Simulation summary

## bare Co(0001) surface, ordered monolayer of the carboxylic acid C13H23F3O2 (R-COOH → RCOO* + ½ H2, R = 12,12,12-trifluorododecyl), 3.17 molecules per nm², 1 per cell
r²SCAN+rVV10 on rev-vdW-DF2 geometries results
remark: not checked against measurements
reaction energy per molecule (from the uncoated surface and the gas, negative if favourable): -2.00 eV
work function of the uncoated surface: 5.11 eV

## bare NiAl(110) surface, ordered monolayer of the amine C12H27N (R-NH2 → RNH2*, R = dodecyl), 4.33 molecules per nm², 1 per cell
r²SCAN+rVV10 on rev-vdW-DF2 geometries results
remark: not checked against measurements
reaction energy per molecule (from the uncoated surface and the gas, negative if favourable): -1.71 eV
work function of the uncoated surface: 4.90 eV

## bare Cu(100), ordered monolayer of the amine C6H7N (R-NH2 → RNH2*, R = phenyl), 4.51 molecules per nm², 2 per cell
r²SCAN+rVV10 on rev-vdW-DF2 geometries results
remark: not checked against measurements; not every molecule is bonded to the surface
reaction energy per molecule (from the uncoated surface and the gas, negative if favourable): -1.04 eV

## bare Rh(111) surface, ordered monolayer of the phosphonic acid C18H39O3P (R-PO(OH)2 → RPO3H* + ½ H2, R = octadecyl), 4.02 molecules per nm², 1 per cell
optB88-vdW on rev-vdW-DF2 geometries results
remark: not checked against measurements
reaction energy per molecule (from the uncoated surface and the gas, negative if favourable): -3.68 eV

## bare Ir(111) surface, ordered monolayer of the carboxylic acid C13H26O2 (R-COOH → RCOO* + ½ H2, R = dodecyl), 3.93 molecules per nm², 1 per cell
BEEF-vdW on rev-vdW-DF2 geometries results
remark: not checked against measurements; a thicker slab probably binds a little more strongly
reaction energy per molecule (from the uncoated surface and the gas, negative if favourable): -1.17 eV

## bare tetragonal SrTiO3(001), TiO2-ended, ordered monolayer of the phosphonic acid C10H6F17O3P (R-PO(OH)2 → RPO3H* + H*, R = 1H,1H,2H,2H-perfluorodecyl, H* on a surface anion), 1.65 molecules per nm², 1 per cell
optB88-vdW on rev-vdW-DF2 geometries results
remark: not checked against measurements
reaction energy per molecule (from the uncoated surface and the gas, negative if favourable): -4.32 eV

## bare Pt(111) surface, ordered monolayer of the alkyne C6H10 (R-C≡CH → RCC* + ½ H2, R = butyl), 4.28 molecules per nm², 2 per cell
rev-vdW-DF2 results
remark: not checked against measurements; includes a rearrangement of the surface
reaction energy per molecule (from the uncoated surface and the gas, negative if favourable): -1.55 eV
reaction energy per area (from the uncoated surface and the gas, negative if favourable): -6.6 eV/nm²

## bare Ni(111), ordered monolayer of the carboxylic acid C7HF5O2 (R-COOH → RCOO* + ½ H2, R = pentafluorophenyl), 2.75 molecules per nm², 1 per cell
rev-vdW-DF2 results
remark: not checked against measurements
reaction energy per molecule (from the uncoated surface and the gas, negative if favourable): -1.16 eV
reaction energy per area (from the uncoated surface and the gas, negative if favourable): -3.2 eV/nm²
work function of the uncoated surface: 5.36 eV

## bare ZrN(100), ordered monolayer of the carboxylic acid C19H38O2 (R-COOH → RCOO* + ½ H2, R = octadecyl), 3.82 molecules per nm², 2 per cell
r²SCAN+rVV10 on rev-vdW-DF2 geometries results
remark: not checked against measurements
reaction energy per molecule (from the uncoated surface and the gas, negative if favourable): -4.64 eV
work function of the uncoated surface: 2.28 eV

## bare Re(0001) surface, ordered monolayer of the amine C18H39N (R-NH2 → RNH2*, R = octadecyl), 4.36 molecules per nm², 2 per cell
optB88-vdW on rev-vdW-DF2 geometries results
remark: not checked against measurements
reaction energy per molecule (from the uncoated surface and the gas, negative if favourable): -2.98 eV

## bare RuO2(110) surface, ordered monolayer of the carboxylic acid C19H38O2 (R-COOH → RCOO* + H*, R = octadecyl, H* on a surface anion), 2.55 molecules per nm², 1 per cell
BEEF-vdW on rev-vdW-DF2 geometries results
remark: not checked against measurements; r2SCAN+rVV10's magnetism here may be an artefact; without spin, though the layer may be magnetic
reaction energy per molecule (from the uncoated surface and the gas, negative if favourable): -3.39 eV

## bare Pd(111) surface, ordered monolayer of the amine C18H39N (R-NH2 → RNH2*, R = octadecyl), 5.09 molecules per nm², 1 per cell
optB88-vdW on rev-vdW-DF2 geometries results
remark: not checked against measurements; r2SCAN+rVV10's magnetism here may be an artefact
reaction energy per molecule (from the uncoated surface and the gas, negative if favourable): -2.78 eV